| Compound | Symmetry | System | Functional | Surface energy [J/m²] |
|---|---|---|---|---|
| Sr10Ni5O19 | C2/m | (100) surface | r²SCAN | 0.63 |
| ZrMnNi | #38 | (111) slab | r²SCAN | 2.03 |